## Ir2PaBa in Fm-3m, #225, (331) facet
r2SCAN results
surface energy: 0.1 J/m²

## RhBiTe in Pc, #7, (100) facet
r2SCAN+rVV10 results
surface energy: 0.7 J/m²

## IrGa2 in Fm-3m, (331) surface
r2SCAN results
surface energy: 1.2 J/m²

## Pd2B in Pnnm, #58, (101) facet
r2SCAN+rVV10 results
surface energy: 2.0 J/m²

## δ-YH2, (111) facet
PBE results
surface energy: 0.8 J/m²

## Be4Hf3H in Imm2, #44, (001) facet
r2SCAN results
surface energy: 1.9 J/m²

## Pt2SrGe2 in I4/mmm, #139, (101) facet
PBE results
remark: perhaps lowered by a distortion
surface energy: 0.7 J/m²

## Sn2Al2Ba in I4/mmm, #139, (001) facet, same facet, different termination
r2SCAN results
surface energy: 0.7 J/m²